compound & case & theory & remark & Arrhenius activation energy of the reaction from the adsorbed state (250 °C) [eV] & log10 of the rate constant of the reaction from the adsorbed state in s⁻¹ (250 °C) & log10 of the reaction probability per collision (250 °C) \\
\hline
amorphous SiO2 with 4.1 OH per nm², carrying the product of O-H* + MoCp2H2 → O-MoH(C5H5)2* + H2 & reaction MoH(C5H5)2* + H2 → MoH2(C5H5)* + CpH, 1.45 nm² cell, gas at 10 Pa & transition-state theory on optB88-vdW//r²SCAN+rVV10 & not checked against measurements; from a constrained structure, not a true saddle; one patch of a glass that a learned potential made; the precursor's own reaction is doubtful; the slab has a lower form; with estimated vibrations & 1.93 & -7.2 & -19.6 \\